First-principles data

Compound; Symmetry; System; Method; Remark; Result
amorphous Al2O3 surface at a coverage of 7.2 F atoms per nm²; -; C atom (bonded to 2 H, C and S) of intact adsorbed EtSH, adsorbate coverage of 0.90 per nm²; HSE06 ΔSCF on r2SCAN+rVV10 geometries; "not checked against measurements; one small patch, and a learned potential made the glass; the surface is metastable, as it has a lower form; a bond of the surface opens"; core-level C 1s binding-energy shift (relative to C bonded to 2 H, C and S in gaseous EtSH) 0.73 eV
SiClI3_ads → SiClI2_ads + I_ads on silicon-terminated TaSi2(10-12); -; -; harmonic transition-state theory on optB88-vdW//rev-vdW-DF2; "the same calculation in rev-vdW-DF2 missed its lab check on barriers; the surface itself rearranges"; log10 of the reverse rate constant in s⁻¹ at 300 °C, per site at unit coverages -2.1
lattice diffusion of O in fcc Cu; -; -; r2SCAN meta-GGA; this method missed its lab check; migration barrier of the interstitial O 0.59 eV
metallic rhodium; Fm-3m; complex formed by a substitutional Mn atom and a single vacancy, most stable configuration on the diffusion path; r2SCAN meta-GGA; "a rival form or path lies close; the same calculation in PBEsol missed its lab check"; "P_min, lowest principal value of the elastic dipole tensor Pij (P > 0 for expansion) -8.3 eV; second-largest principal component of the elastic dipole tensor (positive if the defect expands the lattice) -8.3 eV; largest principal value of the elastic dipole tensor (positive for lattice expansion) -7.8 eV"
Si40C44H60 model of a-SiC:H at 42 at% H; -; one CO2 molecule, at the limiting aperture of a single model cell, centered 1.45 Å from the closest atom of the undeformed glass, with a nearest contact of 2.07 Å from diffusant O to network H; transition-state theory on r2SCAN+rVV10; "not checked against measurements; the glass is a bond-switching model; for the intact gas, which may also react with the glass; the barrier is only a lower bound for its path; uncertain by an order of magnitude or more; a real film may be far more permeable"; "log10(P in mol/m/s/Pa) for the given cell, dilute-gas regime, 25 °C -46.0; log10(P in mol/m/s/Pa) for the given cell, dilute-gas regime, 200 °C -34.9; log10(P in mol/m/s/Pa) for the given cell, dilute-gas regime, 400 °C -29.2"
A15 Mo3Ga; -; r²SCAN geometry; HSE06 hybrid DFT; -; ⟨vF⟩ 5.98 ×10⁵ m/s
cubic yttrium(III) oxide; -; Ti on the Y site, charge +1, on the Y site with 6 O at 2.28 Å, atom: Y with 6 O at 2.24 to 2.37 Å, 3.5 Å from the defect; r2SCAN meta-GGA; -; "ground-state q_Bader(Y) 2.20 e; change in Y Bader charge relative to the perfect crystal 0.00 e"
perovskite compound SrZrO3; -; epitaxial (110) film, in-plane biaxial strain of +2%, orthorhombic Pnma; r2SCAN+rVV10; not checked against measurements; "average bond length at the Sr sites 2.697 Å; length of the shortest bond to any strontium atom 2.533 Å; ECoN(Sr) 7.9; maximum atomic displacement of Sr relative to its ideal position 0.22 Å; average bond length at the Zr sites 2.111 Å; length of the shortest bond to any zirconium atom 2.098 Å"
low-density amorphous InGaZnO4 (5.24 g/cm³); -; 96 O atoms, defect-free, melt-quenched sample 7; r2SCAN meta-GGA; "such values missed their lab check; a learned potential made the glass"; "mean absolute C_Q(¹⁷O) (all sites) 4.20 MHz; average absolute nuclear quadrupole coupling constant (C_Q) of ¹⁷O for the 67 sites with 3-fold metal coordination 4.88 MHz; average absolute nuclear quadrupole coupling constant (C_Q) of ¹⁷O for the 29 sites with 4-fold metal coordination 2.62 MHz"
breakdown of CHCCHCC already adsorbed on Al/Co-terminated CoAl(110) into CHCC* and CHC*; -; -; harmonic transition-state theory on RPBE//rev-vdW-DF2; -; "base-10 logarithm of the forward reaction rate constant in s⁻¹ at 200 °C -4.5; base-10 logarithm of the forward reaction rate constant in s⁻¹ at 300 °C -1.4; base-10 logarithm of the forward reaction rate constant in s⁻¹ at 400 °C 0.8; log10 of the reverse rate constant in s⁻¹ at 300 °C, per site at unit coverages 6.5"
the gas-phase dissociative electron attachment e⁻ + SH(NMe2) → SH⁻ + NMe2; -; -; PBE0-D3(BJ)//ωB97X-D3(BJ); not checked against measurements; thermochemical onset at 0 K 0.24 eV
gaseous Cu(NH2); -; name: amidocopper; binary-encounter-Bethe (BEB) theory on Hartree-Fock orbitals with an ωB97M-V threshold; "not checked against measurements; Hartree-Fock's electronic state may differ from DFT's"; "Maxwellian-averaged ionization rate coefficient at an electron temperature of 2 eV 2.9e-16 m³/s; Maxwellian-averaged ionization rate coefficient at an electron temperature of 3 eV 1.8e-15 m³/s; Maxwellian-averaged ionization rate coefficient at an electron temperature of 5 eV 9.4e-15 m³/s; Maxwellian-averaged ionization rate coefficient at an electron temperature of 10 eV 4.2e-14 m³/s"
defect-free O site near the all-amorphous interface of Al2O3 on InGa3Zn2O8; -; 3.0 Å into the amorphous Al2O3 from interface 1, total charge +1, reaction: O-H → H on another O, sought towards the channel's middle; r2SCAN + transition-state theory with a kT/h prefactor; "one path at one site in one model; not checked against measurements"; "log10(k_forward [s⁻¹]), ZPE included, at 125 °C 7.1; log10(k_forward [s⁻¹]), ZPE included, at 400 °C 9.7; common logarithm of the zero-point-corrected back-reaction rate in s⁻¹ at 125 °C 10.5; common logarithm of the zero-point-corrected back-reaction rate in s⁻¹ at 400 °C 11.7"
uptake of Cl⁻ and H⁺ by [PtCl5(OH)]²⁻ in water to form [PtCl6]²⁻ with loss of H2O; -; -; PBE0-D3(BJ)/SMD//B3LYP-D4 with no outer waters and a literature proton hydration energy; not checked against measurements, and ωB97M-V/SMD's mean absolute error on binding constants is 8.1 log units; log K at 25 °C 14.6
amorphous indium gallium oxide (2:1 In:Ga) with one O replaced by F; -; charge -1, as a fluoride ion, with two electrons trapped near it, with F bonded to Ga at 1.96 Å, In at 2.18 Å, In at 2.47 Å; r2SCAN meta-GGA; "a learned potential made the glass; in a larger cell the conduction band may take its electrons"; "ω_max of the defect (harmonic, host fixed) 399 cm⁻¹; net charge on that F (Bader partitioning) -0.81 e"
an isolated pair of neutral Xe atoms; -; lowest electronic state found, relative to the separate atoms; scalar-relativistic r2SCAN; this method missed its lab check on noble gases' repulsion below 80 eV; "interaction energy ΔE_int at 2.4 Å 5.901 eV; interaction energy ΔE_int at 2.6 Å 3.367 eV; interaction energy ΔE_int at 2.8 Å 1.887 eV; interaction energy ΔE_int at 3 Å 1.033 eV; interaction energy ΔE_int at 3.25 Å 0.464 eV; interaction energy ΔE_int at 3.5 Å 0.194 eV"